Computed values

formula; theory; N-Cl bond length to the leaving ligand in the reactant [Å]; total Wiberg-Mayer bond order to the leaving ligand; relaxed force constant of the breaking bond [N/m]; net Bader charge on the leaving group in the reactant [e]; electronic dissociation energy to unrelaxed fragments [kJ/mol]
gas-phase reaction NF2Cl → NF2 + Cl; PBE0-D3(BJ); 1.753; 1.00; 230; 0.09; 152